First-principles data

Task: estimate the r²SCAN result for an ordered alloy with Rh on 1 of 16 W sites in W (space group Im-3m) (neutral W15Rh cell of symmetry Pm-3m, in tension along [100], other stresses relaxed) (remark: not checked against measurements; earlier instabilities weren't tested).
Answer: ideal tensile strength (first peak of the true stress) 26.0 GPa, engineering tensile strain at the peak stress 13.9 % and change in the ideal tensile strength from the pure host's -19.5 %

Task: estimate the DLPNO-CCSD(T)/CBS//B3LYP-D4 plus ωB97M-V/SMD solvation result for the reaction in water in which H₂O₂ oxidizes the Si–H bond of SiH(SiH₃)₂–H (a molecular model of silicon) (4 further explicit waters, etchant at 1 mol/L, multistep oxidation) (remark: this method missed its lab check).
Answer: Gibbs energy of the reactant complex relative to the separated reactants (25 °C) 29.3 kJ/mol, Gibbs energy of the intermediate relative to the separated reactants (adduct, 25 °C) 122.4 kJ/mol, Gibbs energy of the second transition state relative to the separated reactants (H-O forms, Si-H breaks and O-O breaks, 25 °C) 145.4 kJ/mol and Gibbs energy of the product complex relative to the separated reactants (25 °C) -391.5 kJ/mol

Task: estimate the r²SCAN+rVV10 result for a C atom (in a molecule with no bond to the surface; bonded to 2 H, C and Si) of intact adsorbed Si(nPr)(OMe)3 on α-cristobalite SiO₂ (101) with silanol number αOH = 4.9 nm⁻² (single silanols) (coverage 0.61 per nm²).
Answer: bond length C-H 1.10 Å, bond length C-C 1.53 Å, bond length C-Si 1.85 Å and height above the adsorbate-free surface's top heavy atom 3.9 Å

Task: estimate the r²SCAN+rVV10 with HSE06 band edges result for interstitial Fe (Feᵢ) in zinc-blende ZnTe (remark: a lower state may be missing; the guest may have taken a host atom's site).
Answer: zero phonon line (hole capture at charge 0) 1.56 eV, relaxation energy (hole capture at charge 0) 0.45 eV and emission width at 300 K (hole capture at charge 0) 0.36 eV

Q: What does r²SCAN on HSE06 geometries give for Cr substituting for Al (Cr(Al)) in alpha-aluminium oxide (space group R3̄c, No. 167) (charge +1, spin 1, about C1 symmetry, nucleus: O with 1 Cr at 1.87 Å and 3 Al at 1.88 to 2.01 Å, 1.87 Å from the atom with the most spin)?
A: The quadrupole coupling eQVzz/h of ¹⁷O is -2.72 MHz and the net spin on the atom (in its Voronoi cell) is 0.024 electrons.

Task: estimate the DD-PBE0 on HSE06 geometries result for a Mg–vacancy defect pair (Mg(Al)–V(N)) in wurtzite aluminium nitride (space group P6₃mc, No. 186) (charge +1, spin 1/2, about Cs symmetry, nucleus: N with 4 Al at 1.85 to 1.91 Å, 1.85 Å from the atom with the most spin, mean of 2 alike).
Answer: isotropic ¹⁴N hyperfine coupling a 5.73 MHz, axial ¹⁴N hyperfine coupling b (A∥ = a + 2b) 1.72 MHz, quadrupole coupling eQVzz/h of ¹⁴N 0.46 MHz and net spin on the atom (in its Voronoi cell) 0.032 electrons

Q: What does ωB97X-D3(BJ) give for the homogeneous gas reaction in which ScHBr₂ and BH₃ swap ligands to yield ScH₂Br and BH₂Br?
A: The Sc-H distance (new bond in the first product) is 1.80 Å, the Sc-H Mayer bond order (new bond in the first product) is 0.96, the Hirshfeld charge on the Sc in the first product is 0.69 e, the B-Br distance (new bond in the second product) is 1.89 Å, the B-Br Mayer bond order (new bond in the second product) is 1.34 and the Hirshfeld charge on the B in the second product is 0.15 e.

Q: What does HSE06 give for C on O's site next to N on O's site in HfO2 (space group Pca21) (charge 0, spin 1/2, on the O site with 4 Hf at a mean 2.18 Å and the O site with 4 Hf at a mean 2.18 Å, about C1 symmetry, nucleus: Hf with 6 O at 2.03 to 2.38 Å and 1 C at 2.57 Å, 2.57 Å from the atom with the most spin) (remark: the electron may be partly the host's own; the isotropic part lacks core polarization)?
A: The principal ¹⁷⁷Hf hyperfine value (smallest in size) is 28.9 MHz, the principal ¹⁷⁷Hf hyperfine value (middle in size) is 30.2 MHz and the principal ¹⁷⁷Hf hyperfine value (largest in size) is 49.1 MHz.

Task: estimate the ωB97M-V/C-PCM//B3LYP-D4 result for Ge-Si bond oxidation in an aqueous medium with HO₂⁻ as the oxidant (SiGe represented by a Ge(SiH₃)F₂-SiH₃ cluster) (3 further explicit waters, etchant at 1 mol/L, a third alternative to the lowest path found, multistep oxidation) (remark: this method missed its lab check; rough, as a constrained structure stands in for a saddle; ωB97M-V's barriers for Ge and SiGe are far above those from measured etch rates).
Answer: Gibbs energy barrier at 25 °C (largest rise from the reactants or any minimum reached first) 64.3 kJ/mol

Q: What does HISS give for Sn_Ga near the a-SiO₂/a-InGaZnO₄ interface (model 2) (2.5 Å into the amorphous InGaZnO4 from interface 1, at a site bonded to 4 O, Fermi level at the VBM of amorphous InGaZnO4, against grey Sn and α-Ga) (remark: one site in one model; includes a wider rearrangement of the stack; a hybrid's energy for a metal is a doubtful reference; not checked against measurements)?
A: The formation energy (charge +1) is -1.72 eV.

Task: estimate the HSE06 ΔSCF result for a Si atom (bonded to 1 O at 1.68 Å and 3 Si at 2.39 to 2.49 Å; 1.3 Å from the defect's centre; 0.3 Å into the Si from the Si/SiO2 interface at the channel's upper face) at an O vacancy (charge 0; 0.1 Å into the amorphous SiO2 from the Si/SiO2 interface at the channel's upper face) in a stack of HfO2/SiO2 on Si(001) (remark: atoms' shifts narrowly missed their lab check; one small model of the interface; the frozen core made Si's shifts 12% too large in test molecules).
Answer: core-level Si 2p binding-energy shift (relative to the same atom without the defect) -0.65 eV

Task: estimate the r²SCAN result for interstitial He diffusion in rutile stannic oxide (space group P4₂/mnm, No. 136) (path: the lowest for long-range travel along one line, charge 0) (remark: not checked against measurements).
Answer: lowest principal value of the saddle's elastic dipole less the ground state's orientation average (positive if it expands the crystal) 0.2 eV, middle principal value of the saddle's elastic dipole less the ground state's orientation average (positive if it expands the crystal) 0.9 eV and highest principal value of the saddle's elastic dipole less the ground state's orientation average (positive if it expands the crystal) 0.9 eV